Simulation summary

We ran DD-PBE0 on HSE06 geometries on a pair made of substitutional magnesium on the silicon site and substitutional boron on the silicon site in 4H-silicon carbide in P6₃mc, hexagonal (4H phase, net charge -1, total spin 1, both on silicon k sites, approximate point group C1) (remark: such values missed their lab check; the ground state is unsure; not corrected for spin contamination; D's sign means little) and found that its electron spin dipole-dipole part of the fine-structure parameter D is -1896 MHz and its magnitude of the zero-field splitting parameter E (spin-spin contribution only) is 573 MHz.